Calculated properties

Task: estimate the SCAN result for Ca2CuO3 (Immm).
Answer: formation enthalpy -2.45 eV/atom

Task: estimate the BEEF-vdW result for L21 Ru2TiSn.
Answer: formation enthalpy -0.57 eV/atom

As measured, Mn2O3 (Pbca) has a formation enthalpy of -958 kJ/mol (orthorhombic).
Q: What does DFT (PBEsol) give for Mn2O3 (Pbca)?
A: The formation enthalpy is -1.63 eV/atom.

Q: What does rev-vdW-DF2 give for cobalt monoboride (Pnma)?
A: The formation enthalpy is -0.40 eV/atom.